formula; symmetry; case; method; result; experiment
zircon-type ScAsO4; -; temperature: 300; r2SCAN; c-axis lattice thermal conductivity at room temperature from the Boltzmann transport equation with r2SCAN 11.91 W/m·K; -
CsVO3; Pbcm, No. 57; temperature: 300; r2SCAN; c-axis lattice thermal conductivity at room temperature from the Boltzmann transport equation with r2SCAN 1.68 W/m·K; -
MoOS; R3m; temperature: 300; r2SCAN+rVV10; "c-axis lattice thermal conductivity at room temperature from the Boltzmann transport equation with r2SCAN 3.75 W/m·K; κ_L enhancement of the isotopically pure crystal over natural abundance at room temperature in r2SCAN with van der Waals interactions 12.1 %"; -
ZnGa2GeN4; I-42m; temperature: 300; r2SCAN; "c-axis lattice thermal conductivity at room temperature from the Boltzmann transport equation with r2SCAN 91.96 W/m·K; increase in κ_L from natural abundance to isotopically pure at room temperature in r2SCAN 10.7 %"; -
Hf2IrCuSn2; P-4m2, No. 115; temperature: 300; r2SCAN; c-axis lattice thermal conductivity at room temperature from the Boltzmann transport equation with r2SCAN 9.54 W/m·K; -
NdYbHf2Si8C3N11; P1, No. 1; temperature: 300; r2SCAN; c-axis lattice thermal conductivity at room temperature from the Boltzmann transport equation with r2SCAN 1.94 W/m·K; -
YSF; P-6m2, No. 187; temperature: 300, grain: 20; r2SCAN; c-axis lattice thermal conductivity at room temperature from the Boltzmann transport equation with r2SCAN 7.64 W/m·K; -
frankdicksonite (BaF2); -; temperature: 300; r2SCAN; c-axis lattice thermal conductivity at room temperature from the Boltzmann transport equation with r2SCAN 7.98 W/m·K; thermal conductivity = 11.7 W/(m K)